Calculated properties

We ran r²SCAN on SrZnSi [C2/m, monoclinic] and found that its shortest Si–Si bond length is 2.46 Å, its dNN(Zn–Si) is 2.67 Å and its dNN(Sr–Zn) is 3.09 Å.